Simulation summary

[RPBE//rev-vdW-DF2] MoOBr* → MoBr* + O* step on Mo₃Si(110) with Si termination and 8.9 O per nm² preadsorbed, 1.35 nm² cell (remark: the layer has a lower arrangement that the search missed; the layer rearranges into a higher form than its reference, and a lower one may exist): difference in gas-referenced transition-state energy between the covered and clean surfaces (covered − clean) = 0.30 eV